Computed values

Mo-Ir compound MoIr [R-3m, #166] / WC / calculated E_gap 0.00 eV; vs expt.: MoIr (Pmma): band gap 0 eV (a metal, no gap)
aluminum tin oxide (Al2SnO5) [Cmcm, #63] / r2SCAN / calculated E_gap 3.91 eV
magnesium cadmium oxide (Mg5Cd2O7) [C2/m, #12], ε_biax = -3% in the (001) plane / HSE06 / calculated E_gap 3.34 eV
Ti-Co-Al compound TiCoAl2 [Fm-3m, #225] / PW91 / calculated E_gap 0.00 eV
AlBN2 [P3m1, #156] / GW (G0W0 from PBE) / calculated E_gap 5.55 eV
beta-Ge3N4 [P63/m, #176], uniaxially strained by +1.5% along [1-100] / HSE06@PBE / calculated E_gap 3.54 eV
MoS2Se6W3 [Pm, #6], uniaxially strained by +3% along [010] / PBE+D3(BJ) / calculated E_gap 0.80 eV
O4SiTi [Cmmm, #65], ε_biax = +0.8% in the (001) plane / TASK / calculated E_gap 1.91 eV
scandium gallium nitride (Sc2GaN3) [P-3m1, #164] / GW (G0W0 from PBE) / calculated E_gap 1.74 eV
ordered AlAs0.75Sb0.25 [Cm, #8], ε_biax = +1% in the (010) plane / PBEsol+D3 / calculated E_gap 0.77 eV
Cd3Hg2S3Se2 [R3m, #160] / HSE06+D3(BJ) / calculated E_gap 0.62 eV
WSSe, sheet / HSE06@PBE / calculated E_gap 2.15 eV